Within transition-state theory on ωB97M-V//r2SCAN+rVV10, tetrakis(dimethylamido)hafnium adsorbed on a full inhibitor layer of HCOOH (bound by HCOOH + OH* → CHO2* + H2O; 6.7 per nm²), less one molecule per cell, on a-HfO2 with a surface OH coverage of 6.7 per nm² (surface cell area 1.19 nm²) (remark: not checked against measurements; one patch of a glass that a learned potential made; with estimated vibrations) is found to have an Arrhenius activation energy of molecular desorption at 250 °C of 1.25 eV, a log10[k_des,mol (s⁻¹)] at 150 °C of 8.8 and a log10[k_des,mol (s⁻¹)] at 250 °C of 11.7. Within r2SCAN+rVV10, (1-ethyl-1,4-cyclohexadiene)(ethylbenzene)ruthenium adsorbed on amorphous SiO2 with 4.1 F per nm² (1.45 nm² cell) (remark: crowded by its periodic images; one patch of a glass that a learned potential made; the slab has a lower form) is found to have a closest H···F contact, H of the molecule to F of the surface of 2.50 Å and a net Bader charge of the adsorbed molecule of 0.05 e. The reaction [C5H4N]* + Mo(cht)(CO)3 → [C5H4N]Mo(cht)(CO)2* + CO (Mo(cht)(CO)3 = tricarbonyl(cycloheptatriene)molybdenum) at a full inhibitor layer of pyridine (bound by pyridine → C5H4N* + ½ H2; 4.5 per nm²) on clean TiN(100) surface (10 Pa gas pressure, 1.78 nm² cell) was studied in transition-state theory on optB88-vdW//r2SCAN+rVV10 (remark: not checked against measurements; from a constrained structure, not a true saddle; its electronic state is in doubt; the final products' energy is unknown; with estimated vibrations), where its log10 of the site-normalised net rate (s⁻¹) at 150 °C, parallel reactions not considered equals -63.3, its log10 of the site-normalised net rate (s⁻¹) at 250 °C, parallel reactions not considered equals -51.9 and its log10 of the site-normalised net rate (s⁻¹) at 350 °C, parallel reactions not considered equals -44.0. Bis(acetylacetonato)dicarbonylruthenium adsorbed on a full inhibitor layer of acetylacetone (enol) (bound by Hacac → C5H7O2* + ½ H2; 2.5 per nm²), less one molecule per cell, on bare ruthenium(0001) (surface cell area 1.57 nm²) was studied in r2SCAN+rVV10 (remark: not checked against measurements), where its molecular adsorption energy, E(surface + molecule) − E(surface) − E(molecule) equals -1.99 eV. Within transition-state theory on r2SCAN+rVV10, the reaction Ru(tmm)(CO)3 → Ru(tmm)(CO)2* + CO* (Ru(tmm)(CO)3 = tricarbonyl(trimethylenemethane)ruthenium) at a full inhibitor layer of butanal (bound by butanal → C4H7O* + ½ H2; 4.0 per nm²), less one molecule per cell, on bare tungsten(110) (10 Pa gas pressure, 1.48 nm² cell) (remark: not checked against measurements; from a constrained structure, not a true saddle; the inhibitors move aside, over an unknown barrier; the rate leaves out the wait in a deeper state, so may be far too fast; the top may be a constrained point on the way into the layer; the top may be too high; with estimated vibrations) is found to have a log10(ν / s⁻¹) of the reaction out of the adsorbed state at 250 °C of 13.5, a log10 of the rate constant from the adsorbed state in s⁻¹ at 250 °C of 4.0, a log10(k_rev/s⁻¹) at 250 °C of -13.2 and a decadic logarithm of the reaction probability per incident molecule at 250 °C of -5.3. Within transition-state theory on rev-vdW-DF2//r2SCAN+rVV10, the reaction C2H5S* → C2H5* + S* at a full inhibitor layer of diethyl disulfide (bound by Et2S2 → 2 C2H5S*; 2.7 per nm²) on bare copper(111) (surface cell area 1.48 nm²) (remark: r2SCAN+rVV10 missed its lab check on layers' densities and losses; the product can fall back, so it assumes a further step that takes 1 s; the products may lie far above their lowest places; with estimated vibrations) is found to have a log10 of the site-normalised net rate (s⁻¹) at 150 °C, parallel reactions not considered of -4.4, a log10 of the site-normalised net rate (s⁻¹) at 250 °C, parallel reactions not considered of -3.6, a log10 of the site-normalised net rate (s⁻¹) at 350 °C, parallel reactions not considered of -3.1 and a log10 of the site-normalised net rate (s⁻¹) at 450 °C, parallel reactions not considered of -2.7. The reaction [C6H5O]* + Ru(EtCp)2 → EtCp* + [C6H5O]Ru(EtCp) (Ru(EtCp)2 = bis(ethylcyclopentadienyl)ruthenium) at a full inhibitor layer of phenol (bound by phenol → C6H5O* + H*; 1.7 per nm²), less one molecule per cell, on a-Si3N4 slab terminated by NH2 (4.3 nm⁻²) and NH (4.3 nm⁻²) (10 Pa gas pressure, 1.16 nm² cell) was studied in transition-state theory on HSE06-D3(BJ)//r2SCAN+rVV10 (remark: not checked against measurements; from a constrained structure, not a true saddle; its edge-sharing tetrahedra may be unusually reactive; one patch of a glass that a learned potential made; the slab has a lower form; with estimated vibrations), where its log10 of the rate constant from the adsorbed state in s⁻¹ at 250 °C equals -42.6.